Calculated properties

[PET-OMat-S (machine-learned potential)] ordered SrMg1.5Cd0.5SbBi (Cm): Voigt–Reuss–Hill shear modulus = 20.04 GPa, E_VRH = 50.49 GPa, frequency of the highest optical mode at Γ in the computed cell = 241.2 1/cm, enthalpy of mixing ΔH_mix from the P3m1 end members SrMg2SbBi and SrCd2SbBi = -2.505 meV atom⁻¹, ν_VRH = 0.260, longitudinal sound velocity vl (polycrystalline) = 3.405 km/s